Within DFT-r2SCAN, Cu2PtPd2 in #65 is found to have a volume of 14.0 Å³ per atom. ScCo3K2F12 in #12 was studied in r2SCAN+U, where its effective mass of electrons along the crystallographic a axis equals 12 m0 and its electron effective mass along b equals 34 m0. PtRb2TeS in #44 was studied in r2SCAN+rVV10, where its E_form equals -0.98 eV atom⁻¹. Cr2K2O7 in #15 was studied in DFT-r2SCAN, where its G equals 11.1 GPa, its Young's modulus E equals 28.9 GPa, its Poisson's ratio ν equals 0.30, its calculated density equals 2.75 g/cm^3, its bulk modulus under hydrostatic loading equals 23.8 GPa and its A^U equals 1.4. Experimentally, Cr2K2O7 (triclinic, P-1) has a density of 2.676 g/cm³ (298 K). Bi4Sb3Te in #6 was studied in r2SCAN+rVV10, where its NN Bi–Sb separation equals 3.00 Å and its NN Bi–Te separation equals 3.13 Å. RhAsTe in #29 was studied in DFT-HSE06, where its calculated smallest direct band-gap energy E_g,dir equals 1.37 eV, its calculated band gap in the presence of spin-orbit coupling equals 0.87 eV and its calculated SOC-corrected minimum direct gap equals 1.27 eV. Within r2SCAN+U shifted to the HSE06 gap, VMg14SrO16 in #47 is found to have a long-wavelength index of refraction of 1.76, an ion-clamped dielectric constant of 3.10, a 589 nm refractive index of 1.78, a double refraction at long wavelengths of 0.022, a 589 nm birefringence of 0.024 and a direct optical absorption onset E_onset at 1 μm⁻¹ of 4.80 eV. VCrI6 in #15 was studied in r2SCAN+U+rVV10, where its net magnetic moment μ equals 0.62 μB per atom. Mg2Pd5Ag in Pbam was studied in DFT-r2SCAN, where its electron occupation of the 4d subshell per palladium atom equals 9.5, its centroid of the occupied Pd 4d PDOS (E_F = 0) equals -2.41 eV, its electron occupation of the 4d subshell per silver atom equals 9.8 and its centroid of the occupied Ag 4d PDOS (E_F = 0) equals -4.63 eV. MgCoCr4O8 in I-4m2 was studied in r2SCAN+U, where its electron band mass equals 2.70 m0. MgY4Se5 in #87 was studied in DFT-r2SCAN, where its NN Mg–Se separation equals 2.71 Å and its NN Y–Se separation equals 2.85 Å. Zn4IrNi5 in #123 was studied in DFT-r2SCAN, where its on-site magnetic moment m_Ir equals 0.70 Bohr magnetons. TiZn2ON2 in #36 was studied in DFT-HSE06, where its calculated smallest direct band-gap energy E_g,dir equals 3.37 eV and its calculated band gap in the presence of spin-orbit coupling equals 3.36 eV. Within DFT-r2SCAN, C36 MgNi2 in P63/mmc is found to have an interband ε_2 at 3 eV of 8.7 and an interband ε_2 at 5 eV of 6.4. Within DFT-r2SCAN, Bi2TmO4Br in #123 is found to have a single-crystal elastic constant C11 of 179 GPa, a single-crystal elastic constant C12 of 96.9 GPa, a single-crystal elastic constant C13 of 33.5 GPa, a single-crystal elastic constant C33 of 86.5 GPa, a single-crystal elastic constant C44 of 28.6 GPa and a single-crystal elastic constant C66 of 93.7 GPa. Within r2SCAN+rVV10, PdNa2Cl5 in #63 is found to have a mean atoms-in-molecules (AIM) basin volume for Na of 9.2 Å3, a mean atoms-in-molecules (AIM) basin volume for Pd of 14.1 Å3 and a mean atoms-in-molecules (AIM) basin volume for Cl of 31.4 Å3. Within DFT-r2SCAN, Zr5TaSi4 in P4/m is found to have a single-crystal elastic constant C16 of -1.0 GPa. Within r2SCAN+U, UTlNa2Cl6 in #146 is found to have a NN Na–Cl separation of 2.75 Å, a NN U–Cl separation of 2.78 Å and a NN Tl–Cl separation of 3.13 Å. Sn2PdIrSr in #129 was studied in DFT-r2SCAN, where its volume equals 22.9 Å³ per atom. Sn3Sc4La2O2 in #139 was studied in DFT-r2SCAN, where its spectral position of the reflectivity minimum equals 460 nm and its minimum reflectance of the dip equals 37 %. ScCsBr4 in #15 was studied in r2SCAN+rVV10, where its mean Bader charge on cesium atoms equals 0.87 e, its mean Bader charge on scandium atoms equals 1.92 e and its mean Bader charge on bromine atoms equals -0.70 e. Cu2GaRuO4 in P-3m1 was studied in DFT-r2SCAN, where its magnitude of C_Q(Ga) equals 16.3 MHz, its highest NQR transition frequency for Ga equals 8.76 MHz, its electric field gradient (EFG) V_zz at ruthenium nuclei equals 11.5 ×10²¹ V/m², its asymmetry parameter η of the Ru EFG tensor equals 0.04, its magnitude of C_Q(Ru) equals 127 MHz and its highest NQR transition frequency for Ru equals 38.2 MHz. Within DFT-r2SCAN, MgNiSn3 in C2/m is found to have an electron occupation of the 3d subshell per nickel atom of 9.0, a centroid of the occupied Ni 3d PDOS (E_F = 0) of -2.13 eV, an electron occupation of the 5s subshell per tin atom of 1.7, a centroid of the occupied Sn 5s PDOS (E_F = 0) of -7.09 eV, an electron occupation of the 5p subshell per tin atom of 2.7 and a centroid of the occupied Sn 5p PDOS (E_F = 0) of -3.21 eV. In3PdBa3 in #12 was studied in DFT-r2SCAN, where its single-crystal elastic constant C46 equals 1.4 GPa.